[LDA] YLiOSe [R3m] (remark: doubtful: the cell is unstable against strain in DFT): elastic stiffness coefficient c11 = 138.5 GPa, elastic stiffness coefficient c12 = 72.80 GPa, elastic stiffness coefficient c13 = 32.93 GPa, elastic stiffness coefficient c33 = 50.72 GPa, elastic stiffness coefficient c44 = 11.17 GPa